Computed values

Task: estimate the r²SCAN+rVV10 result for the band of the rock of CH3 bonded to Si (mixed with the antisymmetric Si-C stretch of CH3 bonded to Si; motion of the slab's own bonds; the 2nd highest in wavenumber of 3 such; 6 modes per cell) at the reacting site after the step O-H* + SiMe3(NMe2) → O-SiMe3* + HNMe2 on α-cristobalite SiO2(101) with 2.4 OSiMe3 and 2.4 OH per nm² (1.6 nm² cell) (remark: such values missed their lab check in r2SCAN+rVV10; one of several forms of this termination; the product may have lower forms; less sure, as it couples to atoms that were held).
Answer: harmonic vibrational frequency (intensity-weighted average) 778 1/cm and harmonic freq. (deuterated, H → D) 655 1/cm